| Formula | Space group | Case | measured | Functional | Result |
|---|---|---|---|---|---|
| CaCd2Sb2 | #164 | - | - | r²SCAN | calculated smallest direct gap 0.597 eV |
| LiNbO3-type ZnTiO3 | R3c | - | ZnTiO3 (R-3): band gap 3.1 eV | HSE | calculated smallest direct gap 4.626 eV |
| RbAlPH | P63mc | -3% biaxial strain in the (0001) plane | - | B3LYP+SOC | calculated smallest direct gap 3.473 eV; energy relative to the unstrained cell 14.41 meV/atom; mean in-plane stress, positive in tension -3.566 GPa |
| PtSBr2 | #11 | - | - | HSEsol | calculated smallest direct gap 2.162 eV |